Ru2NiGeSi2 in P4/mmm; DFT-PBEsol; calculated band-gap energy: 0.00 eV
orthorhombic SiSe2; rev-vdW-DF2; calculated band-gap energy: 1.42 eV; vs measured: SiSe2 (phase not stated): band gap = 2.4 eV
Cu2CdGeSe2S2 in Fmm2; mBJ; calculated band-gap energy: 0.85 eV
TaAl6, (101)-oriented film, about 8 Å thick ({771} on the underlying cubic axes); hybrid DFT (HSE06); calculated band-gap energy: 0.00 eV
MgV4GaC2 in P-6m2, (11-20) surface plane, 7.3 Å film; DFT-PBEsol; calculated band-gap energy: 0.00 eV
Ba2Ga2Al2Se7S in Cm; hybrid DFT (HSE06); calculated band-gap energy: 2.97 eV
CuAl8 in I4/mmm, (100) surface plane, 8.4 Å film; HISS; calculated band-gap energy: 0.00 eV
Cu2I4BrCl in Pm; DFT (r2SCAN); calculated band-gap energy: 0.64 eV
Pt6Al5In3Si in R3; r2SCAN+SOC; calculated band-gap energy: 0.00 eV
melilite-type Ba2CuGe2O7, (100) surface plane, 4.2 Å film; hybrid DFT (HSE06); calculated band-gap energy: 3.39 eV
Hf2RuRh in P4/mmm; hybrid DFT (HSE06); calculated band-gap energy: 0.00 eV
InAlGaNAs2 in P1; DFT (r2SCAN); calculated band-gap energy: 0.00 eV
CoVO4 in C2/m, (100) surface plane, 11.0 Å film; DFT-PBEsol; calculated band-gap energy: 0.21 eV
ScO in R-3m, (11-20) surface plane, 4.9 Å film; hybrid DFT (HSE06); calculated band-gap energy: 0.00 eV
η-AuSn4 in Ccce, (010) surface plane, 5.9 Å film; HSEsol; calculated band-gap energy: 0.00 eV
CaCuAs in P-6m2, (11-20) surface plane, 6.1 Å film; DFT (r2SCAN); calculated band-gap energy: 0.00 eV
RbHS in Cmcm, (100) surface, 12.2 Å film; hybrid DFT (HSE06); calculated band-gap energy: 3.95 eV
PdPS in Pbcn, 2D sheet, 2 layers; HISS; calculated band-gap energy: 2.64 eV; vs measured: bulk PdPS (Pbcn): band gap = 1.4 eV (single crystal, 300 to 450 K, thermal gap, twice the activation energy, resistivity vs temperature)
NbMo2Al8, (100)-oriented film, about 14 Å thick (on the ordered crystal's own axes), with Cu for the outermost Al; HISS; calculated band-gap energy: 0.00 eV
Ga5NPAs3 in Imm2, (010) surface plane, 7.6 Å film; hybrid DFT (HSE06); calculated band-gap energy: 0.86 eV
Cd4SSeTe2 in Pmmm; DFT (LDA); calculated band-gap energy: 0.00 eV
WIr in P4/mmm, (110) surface, 7.8 Å film; hybrid DFT (HSE06); calculated band-gap energy: 0.00 eV
In4Al2P3As3 in Cm; DFT-PBEsol; calculated band-gap energy: 0.52 eV
TaPtS2Se2 in Cm, 2D sheet, 3 layers; HSE12s; calculated band-gap energy: 0.00 eV